Simulation summary

## BeBr2 (Ibam)
r2SCAN+D3(BJ) results
electron band mass: 0.54 m_e